Simulation summary

Ru (ruthenium metal) (P63/mmc, No. 194), N-P pair (interstitial N and P on Ru's site), separated by 4.45 Å, 1 host atom adjacent to both, 6 Ru around N, 96-site supercell
functional: r2SCAN
relaxation volume change ΔV_rel on pairing: -0.1 Å³
max. displacement of a matrix atom: 0.30 Å
QTAIM atomic charge q(N): -1.08 e
d_min(N-Ru): 1.95 Å
QTAIM atomic charge q(P): -0.33 e
d_min(P-Ru): 2.50 Å

aqueous [Ru(NH3)4(H2O)2]⁴⁺, octahedral, triplet
functional: ωB97M-V/SMD//B3LYP-D4 with no outer waters
lowest Wiberg bond order between Ru and the ammine ligands: 0.46
maximum Ru-ammine Wiberg bond order: 0.53
Wiberg index of the ruthenium–water bond: 0.45

alpha-quartz germania (P3121, No. 152), nearest-neighbor Hf_Ge–V_O pair, charge +1, spin 1/2, about C1 symmetry, nucleus: Ge with 3 O at 1.77 to 1.78 Å, with the most spin
functional: PBEsol on HSE06 geometries
remark: this charge is never the stable one
⁷³Ge quadrupolar coupling constant: -8.79 MHz
net unpaired spin inside the atomic Voronoi polyhedron: 0.562 electrons

H/Si0.5Ge0.5(100)-(2×1) with two H per dimer, one on each atom, surface Ge atom (bonded to H and 2 Ge, and to In of the adsorbate; 0.1 Å above the adsorbate-free surface's top heavy atom) beside reacted InCl3 (inserted into a surface Ge-Si bond), at a coverage of 0.82/nm²
functional: HSE06 ΔSCF on r²SCAN+rVV10 geometries
remark: its lab check passed, but had no case like this; one random arrangement of the alloy; a 3p hole stands in for the 3d one; other products may be lower
Ge 3d5/2 core-level binding energy (CLBE, from the surface's pre-adsorption vacuum level, aligned to one measured peak): 33.85 eV
germanium 3d5/2 core-electron binding energy shift (ΔCEBE) from the same level in the substrate: 0.17 eV

single Ti adatom on suspended single-layer 1H-MoS2 containing one S vacancy in its upper face, at 4% biaxial tension
functional: rev-vdW-DF2 on r²SCAN+rVV10 geometries
remark: not checked against measurements
permeation barrier through the sheet from the upper side, relative to the adsorption site where the atom lands: 2.83 eV
through-layer migration barrier for an atom landing on the lower face, relative to its landing site: 1.04 eV

TiSi (titanium monosilicide) (Pnma, No. 62), Cd_Si
functional: r2SCAN
QTAIM atomic charge q(Cd): -0.94 e
μ(Cd): 0 μB
defect relaxation volume: 10.1 Å³
d_min(Cd-Si): 2.50 Å
d_min(Cd-Ti): 2.64 Å

zinc-blende gallium(III) phosphide (F-43m, No. 216), Cu_Ga, net spin moment: 1 μB for charge -1, 0 μB for charge -2
functional: DD-r²SCAN
remark: such values missed their lab check
ΔE_rel at q = -1, initial geometry q = -2: 0.12 eV
dimensionless Huang–Rhys coupling constant S for the defect relaxing in charge state -1 from its charge -2 geometry: 6.1
effective phonon energy ħΩ in charge state -1, along the -1/-2 configuration coordinate: 18 meV
ΔE_rel at q = -2, initial geometry q = -1: 0.13 eV
dimensionless Huang–Rhys coupling constant S for the defect relaxing in charge state -2 from its charge -1 geometry: 6.2
effective phonon energy ħΩ in charge state -2, along the -1/-2 configuration coordinate: 19 meV

Ga on As's site near the interface of Al2O3 on In0.5Ga0.5As(110), 0.7 Å into the In0.5Ga0.5As from interface 1, the upper (110) face of In0.5Ga0.5As against Al2O3, at a site bonded to 1 Al + 2 Ga + 1 In
functional: HSE06
remark: one site in one model
M_tot (spin) for charge state +1: 1 μB
Ga–O bond length, the shortest bond of the Ga atom, in charge state +1: 1.967 Å
IAO charge of the Ga atom, charge state +1: 0.12 e
Hirshfeld spin moment of the Ga atom carrying the most spin, charge state +1: 0.27 μB